First-principles data

Ruddlesden-Popper Sr2HfO4 (I4/mmm), Li on Sr's site; r2SCAN with HSE06 band edges (remark: The perfect crystal gains by a distortion that a defect or a carrier set off in another calculation, so it is probably unstable at 0 K, and these numbers are for the undistorted form); E_ZPL (electron capture, initial charge 0): 4.12 eV; relaxation energy for electron capture in charge state 0: 1.34 eV; mean phonon energy of the q → q − 1 electron-capture transition with q = 0: 50 meV; classical barrier for nonradiative electron capture in the 0 charge state: 1.44 eV; emission peak energy for radiative electron capture in charge state 0: 2.78 eV; full width at half maximum of the emission band at room temperature for electron capture at charge 0: 0.70 eV